Compound, Symmetry, System, measured, Functional, Remark, Ionisation energy [eV]
beta-Si3N4, -, "(0001) surface, 7.3-Å-thick slab", -, optB88-vdW, -, 5.90
Na3In2CoO6, C2/m, "(010) surface, 9.4 Å film", -, HSE, -, 5.60
chalcopyrite CuAlSe2, "I-42d, No. 122", "(110) surface, 8.0-Å-thick slab", -, r²SCAN0, -, 6.70
K3Na2Cl5, "Immm, No. 71", "(010) surface, 12.1-Å-thick slab", -, LDA, -, 6.52
PtPBr, "P3m1, No. 156", "2D sheet, 1L", -, PBE+D3(BJ), doubtful, 5.86
GaAs, -, "(110) film, about 8 Å thick, with N for the outermost As", -, GGA-PBEsol, -, 4.97
Cd2AsPSe6, -, sheet, -, LDA, doubtful, 5.87
Zn2SSe, "R3m, No. 160", "(11-20) surface, 5.8-Å-thick slab", -, PBE+D3(BJ), -, 5.78
rock-salt PbTe, "Fm-3m, No. 225", "(001) surface, 9.7-Å-thick slab", PbTe (Fm-3m): ionisation energy 5 eV (sum of gap and electron affinity), PW91, -, 4.39
CrSiTe3, -, 2D sheet, -, HSE, -, 5.38
Zn2AsBr, "R3m, No. 160", "(11-20) surface, 8.1-Å-thick slab", -, PBEsol+D3(BJ), -, 5.21
CdCl2, "R-3m, No. 166", "2D sheet, N = 2 layers", -, revPBE+D3(BJ), -, 8.03
Al2PBr, -, 2D sheet, -, GGA-PBEsol, -, 4.81
GeSiO4, "Cmmm, No. 65", "(100) surface, 6.1-Å-thick slab", -, PBEsol+D3(BJ), -, 8.11
BiSbSe2Te, -, "neutral bismuth on the tellurium site (next to 4 Bi and 2 Sb) in a sheet, 20 atoms per supercell", -, GGA-PBE, -, 5.16
NaCl-type BaO, -, "(001) surface, 11.2-Å-thick slab", BaO (Fm-3m): ionisation energy 5 eV (photoemission threshold), GGA-PBEsol, -, 3.12
matlockite-type SrFBr, P4/nmm, "(100) surface, 10.5 Å film", -, GGA-PBE, -, 5.91
LiH, "Fm-3m, No. 225", "(110) surface, 18.3-Å-thick slab", -, GGA-PBEsol, -, 4.23
Cd2Hg3SeTe4, "Imm2, No. 44", "(100) surface, 9.1-Å-thick slab", -, LAK, -, 5.24
karrooite (MgTi2O5), "Cmcm, No. 63", "(001) surface, 10.0-Å-thick slab", -, WC, -, 5.93
GeO2, -, "slab model of the (101) surface, approx. thickness 7 Å, S instead of the outermost O", -, LAK, -, 6.63
δ-GaSe, P63mc, "sheet, 2 layers", GaSe (phase not stated): ionisation energy 5.4 eV, r²SCAN+D3(BJ), -, 5.74
Ga4AlSb5, "Imm2, No. 44", "(100) surface, 8.8-Å-thick slab", -, LDA, -, 4.75
GaAlNAs, "P3m1, No. 156", "(11-20) surface, 7.1-Å-thick slab", -, GGA-PBE, -, 4.86